Computed values

MnIrP8 (P-1) by r2SCAN meta-GGA => net magnetic moment 0.00 μB/atom
TlLaSe2 (R-3m) by r²SCANh => net magnetic moment 0.00 μB/atom
RaHfTe3 (Pnma) by r²SCAN+rVV10 => net magnetic moment 0.00 μB/atom
LuPtSn (F-43m) by DFT-LDA => net magnetic moment 0.00 μB/atom
Ca7Pb6La2Ge6Si3O34 (P-6) by r2SCAN meta-GGA => net magnetic moment 0.00 μB/atom
In2Te3Se2 (Cc) by r2SCAN meta-GGA => net magnetic moment 0.00 μB/atom
BiWSe2 (P-6m2) by r²SCAN+rVV10 => net magnetic moment 0.00 μB/atom
InSnGeAs (Pmn21) by r²SCAN+rVV10 => net magnetic moment 0.00 μB/atom
AlTaO4 (P2/c) by r2SCAN meta-GGA => net magnetic moment 0.00 μB/atom
CaHfO2 (R3m) by HSEsol => net magnetic moment 0.00 μB/atom
Mg4TiN4 (P-1) by r²SCANh => net magnetic moment 0.00 μB/atom
Mg2CdSb6 (I4122) by r²SCAN+rVV10 => net magnetic moment 0.00 μB/atom
Ga2IrNb3O12 (P21/c) by r2SCAN meta-GGA => net magnetic moment 0.00 μB/atom
BaNi2F6 (Pnma) by r²SCAN+U => net magnetic moment 0.00 μB/atom
Mg2BeTeSe2 (Imm2) by r²SCAN+rVV10 => net magnetic moment 0.00 μB/atom
MoAlB4 (P6/mmm) by r2SCAN meta-GGA => net magnetic moment 0.00 μB/atom
InSbS3 (P21/m) by optB86b-vdW => net magnetic moment 0.00 μB/atom
LiCuIn2Te4 (I-4) by r2SCAN meta-GGA => net magnetic moment 0.00 μB/atom
AuAlGeSe4 (I-4) by r2SCAN meta-GGA => net magnetic moment 0.00 μB/atom
Rb4Hf2(O2)F10 (Pnnm) by r²SCAN+rVV10 => net magnetic moment 0.00 μB/atom
Zr7Hg (Fm-3m) by r2SCAN meta-GGA => net magnetic moment 0.00 μB/atom
BiMg2SbO6 (R3) by r2SCAN meta-GGA => net magnetic moment 0.00 μB/atom
ZnMn3O7 (R-3) by r2SCAN meta-GGA (remark: the magnetic order is undecided) => net magnetic moment 0.82 μB/atom
V2ZnC MAX phase by r2SCAN meta-GGA => net magnetic moment 0.00 μB/atom